Simulation summary

At the r2SCAN+D4 level, Cd5S4Se [R3m] shows a volume of 25.8 Å³ per atom.